Simulation summary

compound	symmetry	case	method	result
Sc4NiPt3Se14	R-3m, no. 166	-	r²SCAN	density ρ 6.668 g cm⁻³; average nearest-neighbor distance 2.517 Å; unit-cell edge length a 8.753 Å; c-axis lattice parameter 21.73 Å; mean Ni–neighbor distance (6 nearest neighbors) 2.404 Å; mean Pt–neighbor distance (6 nearest neighbors) 2.501 Å
Zn2In2O5	R3m	(11-20) surface, 5.2 Å film	HSE	average nearest-neighbor distance 1.990 Å; z_max − z_min of the slab's atomic positions 3.719 Å; closest atom–atom distance 1.886 Å